First-principles data

Crystal, System, Functional, Remark, E(+1/-1) − EV in terms of the 4H-SiC valence band edge [eV]
vacant Si site near the interface of SiO2 on 4H-SiC(1-100), "at a depth of 3.7 Å in the 4H-SiC from interface 1, site bound to 4 C", TASK, one site in one model; a metastable level in HSE06; the defect moves or rebonds away from this site; the same calculation in HSE06 missed its lab check, 1.32